Simulation summary

When Zr2Ta4Zn3C3 (C2/c) is calculated with DFT (r2SCAN), the Bader partial charge averaged over Zr sites is 1.63 e, the Bader partial charge averaged over Ta sites is 1.25 e, the Bader partial charge averaged over Zn sites is -0.71 e and the Bader partial charge averaged over C sites is -2.04 e.

When K2CuCoCl6 (P-1) is calculated with r²SCAN+U, the conduction-band effective mass is 2.20 m0.

When BCrW (Pnma) is calculated with DFT (r2SCAN), the L* value is 77, the CIELAB a* (+ red, − green) is 1, the yellowness (b*) is 1 and the CIELAB chroma C* is 1.

When Hf3Ni4P4 (Immm) is calculated with DFT (r2SCAN), the Fermi-level density of states g(EF) in the presence of SOC is 0.33 per eV per atom and the SOC-corrected cohesive energy is 5.54 eV/atom.